compound; symmetry; theory; result
Rb3K3Te2S4; P-62m; r2SCAN+rVV10; "magnitude of the K quadrupole coupling constant 1.49 MHz; highest K NQR frequency 0.752 MHz; V_zz at the Te nucleus 85.8 ×10²¹ V/m²; asymmetry parameter of the electric field gradient at Te 0.00; V_zz at the S nucleus 28.6 ×10²¹ V/m²; asymmetry parameter of the electric field gradient at S 0.00"
Sr3LaBiCu2HgO10; P1, no. 1; r2SCAN+U; formation energy per atom -2.1 eV per atom
Tl3Ce2ScS6; C2/m; r2SCAN+rVV10; formation energy per atom -1.6 eV per atom
SrMgSb2; P4/nmm, no. 129; r2SCAN+rVV10; DOS(E_F) 0.18 per eV per atom
Rb3ErY2Se6; C2/m, no. 12; r2SCAN+rVV10; "nearest-neighbour bond length d(Er–Se) 2.86 Å; nearest-neighbour bond length d(Y–Se) 2.88 Å; nearest-neighbour bond length d(Rb–Se) 3.39 Å"
Sr3FeTiO7; I4mm, no. 107; r2SCAN+U; magnetic moment per atom 0.3 μB per atom
Au3AlBi2; Pm; r2SCAN; "orbital-resolved DOS at E_F for Au 5d (eV⁻¹ per Au atom) 0.079; orbital-resolved DOS at E_F for Al 3p (eV⁻¹ per Al atom) 0.30; orbital-resolved DOS at E_F for Bi 6s (eV⁻¹ per Bi atom) 0.027; orbital-resolved DOS at E_F for Bi 6p (eV⁻¹ per Bi atom) 0.50"
C14H14Cl2N2O4; P-1; r2SCAN+rVV10; "avg. Bader vol. (C) 8.6 Å^3; avg. Bader vol. (H) 5.7 Å^3; avg. Bader vol. (O) 16.8 Å^3; avg. Bader vol. (N) 13.3 Å^3; avg. Bader vol. (Cl) 28.9 Å^3"
Rb3TeSe; P-6; r2SCAN+rVV10 shifted to the HSE06 gap; "static index of refraction (electronic only) 1.96; high-frequency dielectric constant 3.86; RI at 589 nm 2.08; long-wavelength birefringence 0.162; optical birefringence at 589 nm 0.201; direct-transition absorption onset at α = 1 × 10⁴ cm⁻¹ 3.26 eV"
PtF5 (platinum pentafluoride); C2/c, no. 15; HSE06; theoretical energy band gap 2.0 eV
type-II clathrate Ge; Fd-3m; r2SCAN; avg. Bader vol. (Ge) 24.3 Å^3
SrRhZn; Pnma, no. 62; r2SCAN; "4d orbital population per Rh atom (occupied states) 9.0; rhodium 4d band centre (filled states only, Fermi level at zero) -1.57 eV; 3d orbital population per Zn atom (occupied states) 10; zinc 3d band centre (filled states only, Fermi level at zero) -6.93 eV"